DFT results

According to r²SCAN+SOC, Mg2La8In (C2/m) (remark: doubtful: it includes the strain energy of another functional's geometry) has a ΔH_f of -0.17 eV per atom. According to HSE, the Rb₂TeAt₆(101) surface (I4/m, #87) (thickness t = 6.7 Å) has a ⟨d_NN⟩ of 3.219 angstrom, a film thickness measured between the outermost atomic centers of 3.712 angstrom and a min. internuclear distance of 3.044 angstrom. According to EAM (force field), Ta₃Pd (Cmmm, #65) (remark: doubtful: it relaxed to a cell whose proportions differ from the given one's by over 8%) has a minimum optical phonon frequency ω_min at the Γ point (imaginary modes negative) of 41.36 cm⁻¹. According to r²SCAN+rVV10, Ti₂ZrMoSe₆S₂ (C2, #5) has a volume per atom of 22.1 A^3/atom. According to GGA-PBEsol, CrTi₂ZrN₄ (R3m, #160) has a ΔH_f of -1.54 eV per atom. At the MACE-MPA-0 (machine-learned potential) level, a neutral native Sc interstitial (Scᵢ) in LaY₂ScP₄ (P2/m, #10) (vs. pure elements, 32 atoms/cell) shows an energy of formation of 1.61 eV. According to vdW-DF-C09, Pt5Cu6Zn (Immm) (remark: doubtful: the average over energy may be far from the value at the Fermi level itself, and can even change the other way) has a density of electronic states g(E) within roughly 0.4 eV on either side of the Fermi level of 0.621 states/eV per atom. According to HSE12s, the Ra₂GeO₄(001) surface (I4/mmm, #139) (thickness t = 13.3 Å) has a theoretical energy band gap of 3.09 eV. At the SCAN+rVV10 level, Ir substituting for As in Cu3AsS4 (P-43m) (1 in 4) shows a density of electronic states g(E) within roughly 0.4 eV on either side of the Fermi level of 0.364 states/eV per atom. According to r²SCAN, a film, in (100) orientation, of LaAg₂Zn₂ (approximately 8 Å thick, indexed in the unit cell of the ordered structure) has a work function φ of 3.52 eV. According to MS-PBEl, P substituting for Te (site 1 of 2) in Zr3SSe3Te2 (P3m1) (1 in 8) has a density of electronic states g(E) within roughly 0.4 eV on either side of the Fermi level of 0.205 states/eV per atom. At the GGA-PBEsol level, Rh₃Co₄ (Imm2, #44) shows a lattice parameter along the a axis of 2.592 angstrom, a unit cell dimension b of 3.563 angstrom, a lattice constant c of 18.03 angstrom, a calculated density of 10.86 g/cc, a ⟨d_NN⟩ of 2.478 angstrom and an average distance between Rh and its 12 nearest neighbours of 2.587 angstrom.